When wurtzite aluminum nitride (11$\bar{2}$0) (space group P6$_3$mc) (6.2 Å thick film) is calculated with HSE06@PBE, the electron affinity χ is 2.7 eV. Experiment gives AlN (P63mc) an electron affinity of 1.9 eV.
We ran PBEsol on the (110) facet of periclase (magnesium oxide) (22.3 Å thick film) and found that its electron affinity χ is 2.5 eV. In experiments on MgO (Fm-3m), the electron affinity is 1 eV.